DFT results

| Compound | Symmetry | Case | Method | Remark | Result |
|---|---|---|---|---|---|
| the reactant complex of the gas-phase protolysis Ta(CH3)(NH2)2Cl2 + NH3 → Ta(NH2)3Cl2 + CH4 | - | singlet | PW6B95-D3(BJ)//ωB97X-D3(BJ) | not checked against measurements | ΔH(298 K) relative to separated reactants -79.6 kJ mol⁻¹ |
| GaP (gallium phosphide) | F4̄3m | Si on P's site at the Ga core of the perfect 60° dislocation, Burgers vector 1/2⟨110⟩, line along ⟨110⟩, glide plane (111), core structure: glide set, with a 5/7 ring and a single period, one defect per 15.4 Å of line | HSE06 on r2SCAN geometries | not checked against measurements | equilibrium charge state q at the dislocation core for EF = E_VBM + Eg/2 -1 e; stable q (bulk site, EF − EV = Eg/2) -1 e; charge transition level ε(0/-1) in the bulk, relative to the VBM 0.14 eV |
| MgCl2(10-14) | - | reaction Mg(dmae)2* → Mg vacancy + Mg(dmae)2(g) (dmae = 2-dimethylaminoethoxide) at a top Mg atom (originally bonded to 5 Cl), 1.56 nm² cell | HSE06-D3(BJ)//r2SCAN+rVV10 | not checked against measurements | etch product desorption energy 4.76 eV |
| TaP | I41md | free-standing 1.14 nm thick (001) film, 8 atomic layers, unlike faces with the top one Ta-terminated, with 9 N atoms/nm² adsorbed in an ordered layer on the top face | r2SCAN meta-GGA | - | vertical distance of nitrogen above the slab's uppermost atom 1.03 Å; shortest N–Ta adsorbate–substrate distance 1.96 Å |
| amorphous In2O3 | - | In atom (bonded to 5 O; 2.94 Å from the defect) at interstitial H (charge -1; as a hydroxyl; nearest metals In at 2.6 Å, In at 2.7 Å, In at 2.7 Å, In at 2.9 Å and In at 2.9 Å) | LAK on r2SCAN geometries | such values missed their lab check, which had only other elements; a learned potential made the glass; metals trap two of the electrons, and in HSE06 such forms are almost never as stable as charge +1; includes a lasting rearrangement of the glass | ¹¹⁵In quadrupolar coupling constant C_Q -150 MHz |
| H₃PO₄-induced splitting of Ga(OH)₂(H₂O)-PH₂ (GaP model cluster) at its Ga–P bond under aqueous conditions | - | 4 additional explicit water molecules, 1 M etchant, pathway in which the metal first binds the incoming group | ωB97M-V/SMD//B3LYP-D4 | this method missed its lab check; includes the metal's uptake of water; the metal may hold too few waters | E_elec(RC) rel. to isolated reactants -102.2 kJ mol⁻¹; relative electronic energy of TS1 (Ga–O bond forming, separated reactants = 0) -71.1 kJ mol⁻¹; electronic energy of intermediate I1 (bond retained, non-aqua ligand newly attached to the metal) measured from the separated-reactant limit -111.0 kJ mol⁻¹; ΔE(TS2, H transfer) relative to separated reactants -40.6 kJ mol⁻¹; ΔE_elec (separated reactants → Int2, bond intact, new metal-bound group other than H2O) -85.1 kJ mol⁻¹; third-step (Ga–P bond scission) transition-state electronic energy relative to the reactants at infinite separation -85.3 kJ mol⁻¹ |
| bare zinc-blende ZnS(110) | - | etch step *ZnCl + HCl(g) → *ZnCl-Cl + H (on 1 S) (HCl splitting its H-Cl bond; once the site has reacted with 1 HCl), 1.22 nm² cell | rev-vdW-DF2//r2SCAN+rVV10 | not checked against measurements; a barrierless path may exist; a higher saddle may lie on the way; the saddle covers only a later part of the step; the saddle covers only part of the step | barrier height for the reverse reaction 0.06 eV |
| Al diffusion along the coincidence interface of Ru(0001) with O-terminated α-quartz SiO2(0001) | - | coincidence-site match of 13:4 surface cells, θ = 13.9°, SiO₂ strain -0.9%, -0.9% | DFT (PBEsol) | the same calculation in r2SCAN missed its lab check; an idealized interface; may depend on the cell's width | Al interstitial/interstitialcy migration energy, [21̄1̄0] direction 1.95 eV; Al interstitial/interstitialcy migration energy, [011̄0] direction 1.95 eV |
| monoclinic HfO2 | P21/c | S on O's site next to interstitial Cu, charge 0, spin 1/2, on the O site with 3 Hf at a mean 2.08 Å, about C1 symmetry, nucleus: Hf with 7 O at 2.08 to 2.25 Å and 1 Cu at 2.84 Å, 2.84 Å from the atom with the most spin | PBEsol on HSE06 geometries | this charge is never the stable one | atomic spin population (Voronoi partitioning) 0.075 electrons |
| bare buckled-dimer Ge(100)-p(2×2) surface | - | band of the scissor of CH2 bonded to C and N (mixed with the antisymmetric deformation of CH3 bonded to N; antisymmetric deformation of CH3 bonded to C; 4 modes per cell) at the reacting site after the step Hf(NEtMe)4 → Hf(NEtMe)3* + NEtMe*, 1.3 nm² supercell | DFT (PBEsol) | not checked against measurements; another conformer than in r2SCAN+rVV10; the product may have lower forms; rough, from few k-points | total in-plane IR intensity per cell (both components added) 110 km/mol |
| ordered Ga₀.₂₅Al₀.₇₅P | P4̄3m | Pb-for-Al substitution, atomically ordered alloy | HSE06 hybrid DFT | a lower state may be missing; a further charge may be stable; this method missed its lab check | maximum stable charge state 1 e |
| NH₂/H-terminated AlN(101̄0) (one NH₂ on each surface Al, one H on each surface N) | - | band of the rock of NH2 bonded to Al (6 modes per cell) at the reacting site before the step N-H* + HfCl4 → N-HfCl3* + HCl, 0.9 nm² supercell | DFT (PBEsol) | - | intensity-weighted band center in the harmonic approximation 730 cm-1 |
| the reactant complex of the gas-phase insertion AlF3 + SiHCl → Al(SiHClF)F2 | - | singlet | ωB97X-D3(BJ) | - | entropy difference ΔS vs. free reactants (298 K, 1 bar) -153.9 J/(mol K); Al···Cl separation in the additional bonding contact between the reactants 2.22 Å; Mayer bond index of the additional Al–Cl bond joining the two reactants 0.75; overall charge on the first reactant's atoms by Hirshfeld (stockholder) partitioning -0.12 e |
| Si–Si scission by HF(aq) at SiH₂-Si in a Si(100) cluster model (edge site, H-terminated Si10 cage) | - | 3 added explicit waters, c(etchant) = 1 mol/L, along the associative path | PBE0-D3(BJ)/SMD//B3LYP-D4 | this method missed its lab check; rough, as its top isn't a saddle | ΔG‡(25 °C, largest rise from reactants or any earlier minimum) 97.1 kJ mol⁻¹; lg(k/s⁻¹) per bond from Eyring theory at 25 °C and c(etchant) = 1 mol/L -4.2 |
| SiHCl₃* → SiHCl₂* + Cl* on Co/Si-terminated CoSi(100) with 1.9 (EtCp) per nm² already adsorbed | - | 1.56 nm² surface supercell | harmonic transition-state theory on r2SCAN+rVV10//rev-vdW-DF2 | the same calculation in rev-vdW-DF2 missed its lab check on clean surfaces' barriers; it may split as it lands; DFT didn't follow the whole path; the slab's lower magnetic state isn't used | log10 of the rate constant of the forward reaction in s⁻¹ at 200 °C 9.8; log10 of the rate constant of the forward reaction in s⁻¹ at 300 °C 10.2; log10 of the rate constant of the forward reaction in s⁻¹ at 400 °C 10.6 |
| outward diffusion of C at the TiN(100) surface | - | 1.4 carbon atoms per square nanometer, reaching the best surface site from the best buried site no deeper than 2.15 Å | BEEF-vdW + harmonic transition-state theory on rescaled rev-vdW-DF2 geometries and vibrations | not checked against measurements; a host atom moved far off its site | base-10 logarithm of the rate constant in s⁻¹ at 200 °C 4.2; base-10 logarithm of the rate constant in s⁻¹ at 300 °C 5.8; base-10 logarithm of the rate constant in s⁻¹ at 400 °C 6.9 |